Simulation summary

Formula & System & Method & Remark & Shift of the onset of the O K-edge absorption (relative to the same atom without the defect) [eV] & Shift of the centroid of the O K-edge absorption (relative to the same atom without the defect) [eV] \\
\hline
InGaZnO$_{4}$ (amorphous) & O atom (of a hydroxyl; neighbours Ga at 2.09 Å (which has 5 O), In at 2.11 Å (5 O), Zn at 2.23 Å (5 O); H at 0.991 Å; 0.99 Å from the defect) at interstitial H (charge +1; as a hydroxyl; nearest metals In at 2.5 Å, Ga at 2.6 Å, Ga at 2.7 Å, Zn at 2.7 Å and In at 3.0 Å) & r2SCAN with half a core hole & such values missed their lab check; a learned potential made the glass & 1.85 & 1.28 \\